First-principles data

formula & case & theory & remark & result \\
\hline
GaMe2Cl adsorbed on α-cristobalite SiO2(101) with 4.9 single silanols per nm² & non-dissociative adsorption, θ = 0.61 nm⁻² & rev-vdW-DF2//r²SCAN+rVV10 & the same calculation in r2SCAN+rVV10 missed its lab check; counts from the monomer, though the vapour can be largely dimers & ΔE$_{ads}$ (negative means binding) -0.98 eV \\
amorphous Si$_{3}$N$_{4}$ with 4.3×10¹⁴ cm⁻² NH$_{2}$ and 4.3×10¹⁴ cm⁻² NH & reaction CHO2* + H2 → HCOOH + H* at a full inhibitor layer of HCOOH (bound by HCOOH + NH2* → CHO2* + NH3; 4.3 per nm²), 1.16 nm² surface unit cell, gas-phase pressure of 10 Pa & transition-state theory on rev-vdW-DF2//r²SCAN+rVV10 & r2SCAN+rVV10 missed its lab check on layers' densities and losses; its edge-sharing tetrahedra may be unusually reactive; one patch of a glass that a learned potential made; the slab has a lower form & Arrhenius activation energy of the reaction from the adsorbed state at 250 °C 1.93 eV; log10[k(250 °C)/s⁻¹] for the adsorbed precursor state reacting -8.1; log k$_{b}$ (base 10, backward reaction, s⁻¹) at 250 °C 3.5; log10 γ (γ = reaction probability per collision) at 250 °C -21.1 \\